PET-OMat-S (machine-learned potential) predicts that MnCrAl (P4/nmm) has a lowest ω_opt(Γ) (< 0 if imaginary) of 157.6 cm⁻¹.

GGA-PBEsol gives NbRh2Al3 (P4/mmm) (-2% biaxial strain in the (001) plane) a lowest ω_opt(Γ) (< 0 if imaginary) of 116.6 cm⁻¹.

GGA-PBEsol predicts that LaAgMo2O8 (silver lanthanum molybdate) (I-4) (under biaxial strain of -1.5% in the (001) plane) has a lowest ω_opt(Γ) (< 0 if imaginary) of 70.23 cm⁻¹, a relative permittivity εr (electronic contribution, averaged over directions) of 5.119, a long-wavelength refractive index n∞ averaged over polarisation directions of 2.263 and a Δn (ne − no) of -0.039.

HSE06 predicts that Ti2Fe3P2 (R3m) (cell parameters taken from Ti2Ru3P2) has a lowest ω_opt(Γ) (< 0 if imaginary) of 157.1 cm⁻¹.

GGA-PBEsol predicts that AlPt2Ga (I4/mmm) has a lowest ω_opt(Γ) (< 0 if imaginary) of 78.13 cm⁻¹.

r²SCAN gives 6H-zinc sulfide (pressure: 4.5 GPa) a lowest ω_opt(Γ) (< 0 if imaginary) of 41.68 cm⁻¹, a relative permittivity εr (electronic contribution, averaged over directions) of 5.439, a long-wavelength refractive index n∞ averaged over polarisation directions of 2.332 and a Δn (ne − no) of 0.010. Measurements on ZnS (phase not stated) at ambient pressure find an electronic permittivity of 5.2 (optical dielectric constant) and a refractive index of 2.3 (at 1000 nm). Measurements on ZnS (wurtzite, P63mc) at ambient pressure find a size of the birefringence of 0.02.

r2SCAN+rVV10 predicts that SnI2 (tin(II) iodide) (C2/m) has a lowest ω_opt(Γ) (< 0 if imaginary) of 17.91 cm⁻¹.

r2SCAN+D3(BJ) predicts that Hf4S2Se5Te (P3m1) has a lowest ω_opt(Γ) (< 0 if imaginary) of 14.19 cm⁻¹.

r²SCAN gives Ba2SrS3 (Immm) a lowest ω_opt(Γ) (< 0 if imaginary) of 77.85 cm⁻¹, a relative permittivity εr (electronic contribution, averaged over directions) of 4.357 and a long-wavelength refractive index n∞ averaged over polarisation directions of 2.087.

HISS gives δ-Al3Ni2 (-1% [11-20] uniaxial strain) a lowest ω_opt(Γ) (< 0 if imaginary) of 212.6 cm⁻¹.

PET-MAD-S 1.6 (machine-learned potential) gives La2Ga3Ge (Pmm2) a lowest ω_opt(Γ) (< 0 if imaginary) of -90.95 cm⁻¹.

PET-MAD-S 1.6 (machine-learned potential) gives K3ZnF6 (P-1) (+1.5% biaxial strain in the (001) plane) a lowest ω_opt(Γ) (< 0 if imaginary) of 43.06 cm⁻¹.

r²SCAN predicts that BaCaMgTe3 (Cmcm) (under biaxial strain of +1.5% in the (100) plane) has a lowest ω_opt(Γ) (< 0 if imaginary) of 26.62 cm⁻¹, a relative permittivity εr (electronic contribution, averaged over directions) of 5.627 and a long-wavelength refractive index n∞ averaged over polarisation directions of 2.372.

r²SCAN predicts that GeS2 (germanium disulfide) (I-42d) (under biaxial strain of +1.2% in the (110) plane) has a lowest ω_opt(Γ) (< 0 if imaginary) of 97.77 cm⁻¹.

PET-OMat-S (machine-learned potential) gives AlB4P5 (R3m) a lowest ω_opt(Γ) (< 0 if imaginary) of 102.4 cm⁻¹.

PET-OMat-S+D3(BJ) (machine-learned potential) predicts that Ge2Sn3S4Se6 (P3m1) has a lowest ω_opt(Γ) (< 0 if imaginary) of 12.72 cm⁻¹.

HSE06 gives hexagonal Ni3Sn (+2.4% [1-100] uniaxial strain) a lowest ω_opt(Γ) (< 0 if imaginary) of 94.96 cm⁻¹.

GGA-PBEsol predicts that Mg2ZnP2 (P3m1) has a lowest ω_opt(Γ) (< 0 if imaginary) of 124.1 cm⁻¹, a κL (⊥ c, 300 K) of 2.456 W/m-K and a direction-averaged lattice contribution to the thermal conductivity at 300 K with every element isotopically pure of 2.147 W/m-K.

GGA-PBEsol predicts that Co2Al3 (I4/mmm) has a lowest ω_opt(Γ) (< 0 if imaginary) of 180.8 cm⁻¹.

BEEF-vdW predicts that YAuGa (P6_3/mmc) has a lowest ω_opt(Γ) (< 0 if imaginary) of 32.99 cm⁻¹.

r²SCAN predicts that Sr3PbS4 (Pmmm) has a lowest ω_opt(Γ) (< 0 if imaginary) of 15.19 cm⁻¹, a relative permittivity εr (electronic contribution, averaged over directions) of 5.652 and a long-wavelength refractive index n∞ averaged over polarisation directions of 2.377.

r²SCAN predicts that VMnAl (I4mm) has a lowest ω_opt(Γ) (< 0 if imaginary) of 231.5 cm⁻¹.

MACE-MPA-0 (machine-learned potential) predicts that CsRbK2Cd4As4 (C2/m) (+1.2% [001] uniaxial strain) has a lowest ω_opt(Γ) (< 0 if imaginary) of 34.86 cm⁻¹.

r²SCAN predicts that YSH (P6_3/mmc) (under biaxial strain of +1% in the (11-20) plane) has a lowest ω_opt(Γ) (< 0 if imaginary) of 120.0 cm⁻¹.

PET-OMat-S (machine-learned potential) predicts that Sc2Ru4BCSi2 (Amm2) has a lowest ω_opt(Γ) (< 0 if imaginary) of 75.72 cm⁻¹.

GGA-PBEsol predicts that TaMo3C2N2 (P3m1) has a lowest ω_opt(Γ) (< 0 if imaginary) of 125.2 cm⁻¹.

AM05 predicts that PdNiGe (P4/nmm) has a lowest ω_opt(Γ) (< 0 if imaginary) of 101.2 cm⁻¹.

GGA-PBEsol gives half-Heusler titanium cobalt antimonide (-3% [110] uniaxial strain) a lowest ω_opt(Γ) (< 0 if imaginary) of 234.3 cm⁻¹, a lattice thermal conductivity at 300 K, averaged over x, y and z of 25.91 W/m-K and a direction-averaged lattice contribution to the thermal conductivity at 300 K with every element isotopically pure of 26.53 W/m-K. Experiment gives unstrained TiCoSb (half-Heusler, F-43m) a thermal conductivity of 24 W/(m K) (298 K).

GGA-PBEsol gives SrBaNI (P-6m2) a lowest ω_opt(Γ) (< 0 if imaginary) of 34.15 cm⁻¹, a relative permittivity εr (electronic contribution, averaged over directions) of 6.025, a lattice thermal conductivity at 300 K, averaged over x, y and z of 1.709 W/m-K, a κL (⊥ c, 300 K) of 1.910 W/m-K, a lattice contribution to the c-axis thermal conductivity at 300 K of 1.308 W/m-K and a direction-averaged lattice contribution to the thermal conductivity at 300 K with every element isotopically pure of 1.711 W/m-K.

r²SCAN predicts that Lu2In (P6_3/mmc) (cell parameters taken from Y2In) has a lowest ω_opt(Γ) (< 0 if imaginary) of 46.32 cm⁻¹.

GGA-PBEsol predicts that RbYS2 (P63/mmc) (+2.25% biaxial strain in the (10-10) plane) has a lowest ω_opt(Γ) (< 0 if imaginary) of 42.32 cm⁻¹.

optB88-vdW gives ZrTe (zirconium monotelluride) (P4/nmm) a lowest ω_opt(Γ) (< 0 if imaginary) of 61.46 cm⁻¹.